Simulation summary

The point defect Ir_Ti in tetragonal SrTiO3 (I4/mcm) (charge 0, spin 1/2, about C1 symmetry, nucleus: Ti with 6 O at 1.88 to 2.03 Å, 3.91 Å from the atom with the most spin, mean of 2 alike) was studied in r2SCAN on HSE06 geometries (remark: not checked against measurements; some of the distortion may be the host's own), where its e²qQ/h of ⁴⁷Ti equals -6.08 MHz.
Cr on Ti's site in rutile TiO2 (P42/mnm) (charge 0, spin 1, about C2 symmetry, nucleus: Ti with 6 O at 1.92 to 2.05 Å, 3.52 Å from the atom with the most spin, mean of 4 alike) was studied in PBEsol on HSE06 geometries (remark: not checked against measurements), where its e²qQ/h of ⁴⁷Ti equals -16.5 MHz.
Within r2SCAN on HSE06 geometries, a nearest-neighbor F_O–Ti_Hf pair in baddeleyite-type HfO2 (charge -1, spin 1, on the O site with 3 Hf at a mean 2.08 Å, about C1 symmetry, nucleus: Ti with 6 O at 2.13 to 2.34 Å and 1 F at 2.22 Å, part of the defect and with the most spin) (remark: not checked against measurements) is found to have an e²qQ/h of ⁴⁷Ti of 17.5 MHz.
A nearest-neighbor N_C–Ti_Si pair in 4H-SiC (P6_3mc) (4H polytype, charge 0, spin 1/2, on the hexagonal site of C and the quasi-cubic site of Si, about Cs symmetry, nucleus: Ti with 3 C at 2.01 to 2.13 Å and 1 N at 2.11 Å, part of the defect and with the most spin) was studied in HSE06 hybrid DFT (remark: not checked against measurements), where its e²qQ/h of ⁴⁷Ti equals -31.0 MHz and its quadrupolar asymmetry parameter ηQ equals 0.22.